At the PBEsol level, hexagonal Hf3ZrC2S2 [P-6m2] (P-6m2-ordered, unlike-pair fraction 20%) shows a computed band gap of 0.0 eV.
At the mBEEF level, tetragonal TaTiSi [P4/nmm] shows a computed band gap of 0.0 eV.
According to SCAN+rVV10, cubic Ag2Sn3Pb [Pn-3m] (cell parameters taken from Cu2Sn3Pb) has a computed band gap of 0.0 eV.
According to rVV10, monoclinic FeNb2S6 [Cm] (uniaxial strain ε = +0.8% along [010]) has a computed band gap of 1.1 eV.
At the r2SCAN level, monoclinic MnF3 [C2/c] (moments alternating up-down-up-down) shows a computed band gap of 0.0 eV.
At the HSE06 level, SrPbOSe2 [Pnma] (remark: doubtful: the gap is so narrow that the bands may be crossed or inverted) shows a computed band gap of 0.1 eV.
At the r2SCAN+SOC level, rock-salt ZrN shows a computed band gap of 0.0 eV. Experiment gives ZrN (Fm-3m) a band gap of 0 eV (NaCl type, a metal, no gap).
According to HSEsol, trigonal Bi2SbTe3 [P-3m1] (uniaxial strain ε = -1.5% along [0001]) has a computed band gap of 0.0 eV.
At the evGW@r2SCAN level, monoclinic SnS2 [P21/c] shows a computed band gap of 3.5 eV. When SnS2 (CdI2 type, berndtite, P-3m1) is measured, the band gap is 2.2 eV.
At the HISS level, tetragonal Mn2Hf2CSi2 [I4/mmm] (NSP calculation) shows a computed band gap of 0.0 eV.
At the HSE06 level, trigonal Sn3Se2Te [P-3m1] (P3m1 starting geometry) shows a computed band gap of 0.0 eV.
At the GW (G₀W₀@HSE06) level, monoclinic CsRbCu6Se4 [Cm] shows a computed band gap of 1.1 eV.
At the WC level, rhombohedral Al5P4Sb [R3m] (uniaxial strain ε = -0.75% along [0001]) (remark: doubtful: the gap is so narrow that the bands may be crossed or inverted) shows a computed band gap of 0.0 eV.
At the HSE06 level, tetragonal TaNi6Ga [P4/mmm] shows a computed band gap of 0.0 eV.
At the HSE06 level, cubic perovskite CsMnCl3 ((001) biaxial strain, ε∥ = +3%, ε⊥ = 0) shows a computed band gap of 5.3 eV.
At the PBEsol+DMFT level, Hf3FeIr2 [P4/mmm] (+1.2% biaxial strain in the (001) plane) shows a computed band gap of 0.0 eV.